DFT results

Crystal & Space group & Case & Theory & Remark & Result & measured \\
\hline
AuGa₃Ge₂La₃ & No. 189 & - & r²SCAN+D3(BJ)-ATM+SOC & - & calculated band gap 0.0 eV & - \\
Ag₃InLa₃ & No. 2 & - & r²SCAN+SOC & - & electronic DOS in a window of about ±0.4 eV centered on the Fermi energy 0.987 states/eV per atom & - \\
Al₈Cu₃Ir₂Ni₃ & No. 99 & Li incorporated on the Cu sublattice (next to 8 Al, 1 Cu and 5 Ir), substituted fraction x = 1/6 & r2SCAN & - & a-axis length 4.140 Å; c 11.86 Å; mean dopant–neighbour distance over the 14 closest atoms 2.747 Å; volume change per atom 0.164 % & - \\
Al₅As₂GaP₄ & No. 156 & neutral Al-on-As antisite defect (next to 4 Al), 36-atom supercell, elemental reference states & PBEsol & - & energy of formation 3.7 eV & - \\
AlCoGa₄ & No. 140 & neutral Al-on-Co antisite defect, 24-atom supercell, elemental reference states & r²SCAN+rVV10 & - & energy of formation 1.9 eV & - \\
chalcopyrite-type P₂SnZn & - & Au incorporated on the Sn sublattice, substituted fraction x = 1/8 & MGGAC & - & calculated largest Eg near the Fermi energy 1.412 eV; calculated energy of the lowest unoccupied state relative to the highest occupied state 0.000 eV & undoped P2SnZn (chalcopyrite, I-42d): band gap = 1.45 eV \\
Ni2AgAl3 & P4/mmm & neutral N interstitial, 24-atom cell & LDA & - & electronic DOS in a window of about ±0.4 eV centered on the Fermi energy 0.369 states/eV per atom & - \\
Hf₂S₈SnTi & No. 12 & - & MACE-MPA-0+D3(BJ) (machine-learned potential) & - & cell volume per atom 21 A^3/atom & - \\
Lu₂NbO₈Ta & No. 5 & - & r2SCAN & - & me* 3.25 m_e & - \\
Ca₆GeO₈ & No. 225 & - & HSE06 & - & a-axis length 9.399 Å & - \\
Mo₅Ti₂V & No. 139 & Ta incorporated on the vanadium sublattice, substituted fraction x = 1/4 & HSE06 & - & electronic DOS in a window of about ±0.4 eV centered on the Fermi energy 0.858 states/eV per atom & - \\
C₅Cr₂Hf₂W & No. 166 & Mo incorporated on the W sublattice, substituted fraction x = 1/4 & r2SCAN & - & a-axis length 3.147 Å; c 37.33 Å; mean dopant–neighbour distance over the 6 closest atoms 2.189 Å; volume change per atom -0.026 % & - \\
F₃Ge₃O₄P & No. 1 & - & r2SCAN & doubtful: it includes the strain energy of another functional's geometry & ΔHf -2.0 eV/atom & - \\
CdPb₄S₅ & No. 87 & - & r²SCAN+SOC & - & cell volume per atom 25 A^3/atom & - \\
Fe₆Ge₄Mg & No. 166 & (101̄1) face, film thickness 8.4 Å & r2SCAN & doubtful & workfunction 3.8 eV & - \\
Ag₂Ca₄GaIn & No. 166 & (112̄0) face, film thickness 5.2 Å & LDA & doubtful: it includes the strain energy of another functional's geometry & specific surface energy 0.8 J/m² & - \\
Br₄I₂K₂Ti & No. 12 & (001) face, film thickness 6.2 Å & TPSS & doubtful: it includes the strain energy of another functional's geometry & specific surface energy 0.0 J/m² & - \\
Au₂CuSc₃Zn₃ & No. 189 & (101̄0) face, film thickness 12.2 Å & HSE06 & - & workfunction 3.6 eV & - \\
Ag₂InMg₂ & No. 127 & (100) face, film thickness 11.3 Å & mBEEF & doubtful & electronic DOS in a window of about ±0.2 eV centered on the Fermi energy 0.312 states/eV per atom & - \\
Pd₂PtSn₂ & No. 36 & (100) face, film thickness 6.5 Å & HSE06 & doubtful: it includes the strain energy of another functional's geometry & specific surface energy 1.2 J/m² & - \\
Pt₅RhTa₆ & No. 71 & (001) face, film thickness 5.9 Å & PBEsol & - & electronic DOS in a window of about ±0.2 eV centered on the Fermi energy 0.732 states/eV per atom & - \\
wurtz-kesterite CoLi₂S₄Sn & - & Ni incorporated on the Li sublattice (site 2 of 2), substituted fraction x = 1/8 & PBEsol+DMFT & - & largest persistent d-electron local moment in the paramagnet 2.786 μ_B; maximum short-time (τ = 0) d-shell moment 2.836 μ_B & - \\
AuCoIn₂Sb₂ & No. 166 & (112̄0) face, film thickness 6.7 Å & r2SCAN & - & mean distance to the closest neighbouring atom 2.583 Å; slab thickness d between the centres of the outermost atoms 5.130 Å; minimum nearest-neighbour distance 2.486 Å & - \\
BiNOTh₂ & No. 119 & - & PBEsol & - & elastic tensor component C13 61.50 GPa; elastic tensor component C33 145.8 GPa; elastic tensor component C44 28.98 GPa; ν (Hill average) 0.296; speed of sound (longitudinal, polycrystalline) 3.861 km/s; transverse elastic wave velocity in the polycrystal 2.079 km/s & - \\